At the r2SCAN level, W₂VCN₂ [C2, #5] (under an applied pressure of 10 GPa) shows a largest C–ligand distance in the first coordination shell of 2.152 Å and a ΔV/V of -2.427 %.
According to HSE06, In₂C₃N₆ [C2/m, #12] ([100] axis strained uniaxially by -3%) has a largest C–ligand distance in the first coordination shell of 1.279 Å.
According to r2SCAN, SiC [Imm2, #44] (under an applied pressure of 5 GPa) has a largest C–ligand distance in the first coordination shell of 1.608 Å and a ΔV/V of -2.296 %.
At the r2SCAN level, SiCN2 [Pmn21] (+2% biaxial strain in the (001) plane) shows a largest C–ligand distance in the first coordination shell of 1.583 Å and a strain perpendicular to the (001) plane of -1.613 %.
At the r2SCAN level, Nb₆C₂ON₃ [Cm, #8] ((001)-plane biaxial strain: +2.4%) shows a largest C–ligand distance in the first coordination shell of 2.240 Å and a strain perpendicular to the (001) plane of -1.631 %.
At the r2SCAN level, Ta₆C₅ [C2/m, #12] ((001)-plane biaxial strain: +2%) shows a largest C–ligand distance in the first coordination shell of 2.279 Å and a strain perpendicular to the (001) plane of -1.362 %.
At the HSE06+D3 level, CS₂ [Cmce, #64] (under an applied pressure of 3 GPa) shows a largest C–ligand distance in the first coordination shell of 1.539 Å and a ΔV/V of -27.22 %.
According to r2SCAN, Ge3Si6C [Cm] (+3% uniaxial strain along [001]) has a largest C–ligand distance in the first coordination shell of 2.173 Å and a mean ε_trans of -0.456 %.
According to r2SCAN+D3(BJ), C6N4 [P21/c] (at 0.5 GPa) has a largest C–ligand distance in the first coordination shell of 1.417 Å and a ΔV/V of -4.320 %.
According to r2SCAN, Mo₆B₃C [Amm2, #38] ((001)-plane biaxial strain: -1%) has a largest C–ligand distance in the first coordination shell of 2.389 Å.
At the r2SCAN level, TiSi₃C₄ [Amm2, #38] ((001)-plane biaxial strain: +2%) shows a largest C–ligand distance in the first coordination shell of 2.029 Å and a strain perpendicular to the (001) plane of -1.754 %.
According to r2SCAN, SnCSi [Imm2, #44] has a largest C–ligand distance in the first coordination shell of 2.231 Å.
According to HSE06+D3, C₃IN [P2₁/m, #11] (under an applied pressure of 6 GPa) has a largest C–ligand distance in the first coordination shell of 1.346 Å and a ΔV/V of -30.08 %.
According to r2SCAN, V₃Ti₂C₄ [C2/m, #12] (under an applied pressure of 8 GPa) has a largest C–ligand distance in the first coordination shell of 2.120 Å and a ΔV/V of -3.118 %.
At the HSE06 level, HfSiC₂ [Pmc2₁, #26] ((001)-plane biaxial strain: -1.2%) shows a largest C–ligand distance in the first coordination shell of 2.097 Å and a strain perpendicular to the (001) plane of 1.459 %.
According to r2SCAN, Ti6Al3C2N [Cm] (+2.4% biaxial strain in the (010) plane) has a largest C–ligand distance in the first coordination shell of 2.142 Å and a strain perpendicular to the (010) plane of -0.978 %.
According to r2SCAN, VW₃CN [Imm2, #44] ((010)-plane biaxial strain: +1.5%) has a largest C–ligand distance in the first coordination shell of 2.140 Å and a strain perpendicular to the (010) plane of -0.575 %.
At the r2SCAN level, GeSiC [Imm2, #44] ([100] axis strained uniaxially by -3%) shows a largest C–ligand distance in the first coordination shell of 2.045 Å and a mean ε_trans of 0.737 %.
According to r2SCAN+D3(BJ), CH₅NO₂ [Pc, #7] (under an applied pressure of 4 GPa) has a largest C–ligand distance in the first coordination shell of 1.104 Å and a ΔV/V of -14.88 %.
At the r2SCAN level, Ti₆Zr₃CN₂ [C2/m, #12] ((001)-plane biaxial strain: +2.4%) shows a largest C–ligand distance in the first coordination shell of 2.349 Å and a strain perpendicular to the (001) plane of -1.400 %.
At the PBEsol level, AgCNS [C2/c] (at 16 GPa) shows a largest C–ligand distance in the first coordination shell of 1.168 Å and a ΔV/V of -26.12 %.
According to r2SCAN, Sn₅GeSi₃C [Cm, #8] (under an applied pressure of 0.5 GPa) has a largest C–ligand distance in the first coordination shell of 2.363 Å and a ΔV/V of -0.735 %.